{"compound": "Y3TiO6", "space_group": "P-62m", "system": "+1% biaxial strain in the (0001) plane", "method": "r²SCAN", "average volume per atom [Å^3/atom]": 17}
{"compound": "Li3CuV2O6", "space_group": "C2/m", "method": "PBE+U", "average volume per atom [Å^3/atom]": 9}
{"compound": "rhombohedral ordered BePbAs₁.₅P₀.₅", "space_group": "R3m", "method": "PET-MAD-S 1.6 (machine-learned potential)", "average volume per atom [Å^3/atom]": 23}
{"compound": "tetragonal YGaN₂", "space_group": "I4₁/amd", "system": "lattice parameters set to YAlN₂ values", "method": "GGA-PBEsol", "mean nearest-neighbour (NN) spacing [angstrom]": 2.057, "mean distance between the gallium site and the 2 closest atoms [angstrom]": 1.977}
{"compound": "hexagonal ordered W₀.₅Mo₀.₅Te₂", "space_group": "P6̄m2", "system": "+1.5% biaxial strain parallel to (0001)", "method": "rev-vdW-DF2", "mh* (harmonic average over directions) [m_e]": 1.259, "strain energy [meV per atom]": 5.137, "⟨σ∥⟩ (tension positive) [GPa]": 2.169}
{"compound": "Li4TiO4", "space_group": "Cmcm", "system": "-1% uniaxial strain along [001]", "method": "GGA-PBE", "theoretical Eg [eV]": 4.6}
{"compound": "trigonal ordered Hg₀.₅Cd₀.₅S₀.₇₅Se₀.₂₅", "space_group": "P3m1", "system": "-1% biaxial strain parallel to (112̄0)", "method": "r²SCAN", "average volume per atom [Å^3/atom]": 26}
{"compound": "orthorhombic AgInBi", "space_group": "Imm2", "system": "-2% strain applied along the [010] axis", "method": "GGA-PBE", "density of states within about 0.2 eV of the Fermi energy [states/eV per atom]": 0.441, "Fermi-surface average of vF [10⁵ m/s]": 9.206}
{"compound": "rhombohedral Ba₃IrMn₂O₉", "space_group": "R3m", "method": "GGA-PBEsol", "theoretical Eg [eV]": 0.0}
{"compound": "monoclinic Mn₄VO₈", "space_group": "C2/m", "method": "r²SCAN", "theoretical E_CBM − E_VBM over the mesh k-points only (may exceed the true Eg, taken as 0 if below 0.1 eV) [eV]": 0.00}
{"compound": "rhombohedral ordered AlAs₀.₅Sb₀.₅", "space_group": "R3m", "system": "shear strain of +3% between the [11̄00] and [0001] directions", "method": "PET-OMat-S+D3(BJ) (machine-learned potential)", "remark": "without LO-TO splitting", "ω_max(Γ) [cm^-1]": 365}
{"compound": "Al2RuFeO6", "space_group": "C2/m", "method": "GGA-PBEsol", "remark": "doubtful", "formation energy [eV/atom]": -1.2}